r2SCAN+rVV10 gives Re₃Se₄Br [#2] a density of 8.50 g/cm³, an energy above competing phases of -28 meV/atom and a cohesive energy of 5.03 eV/atom.